Simulation summary

B₅P₂AsSb₂ [R3m], R3m site ordering, fraction of unlike pairs = 0% | HSE | configurational energy relative to the ordered R3m structure containing 25% unlike pairs 1.504 meV atom⁻¹
Zn₂SeTe [R3m], R3m site ordering, fraction of unlike pairs = 12% | GGA-PBEsol | configurational energy relative to the ordered R3m structure containing 25% unlike pairs -0.709 meV atom⁻¹